compound, symmetry, case, theory, result
tetragonal Fe5B2Si, "I4/mcm, no. 140", "Mn_Si, 1 in 4", DFT-r2SCAN, substitution energy 2.47 eV
MoWS2Te2, P-6m2, "Nb substituting for Mo, 1 in 4", rev-vdW-DF2, a-axis length 3.324 Å; c-axis lattice parameter 13.42 Å; ⟨d⟩ from the doped site to its 6 NNs 2.751 Å; relative variation of the volume per atom 0.199 %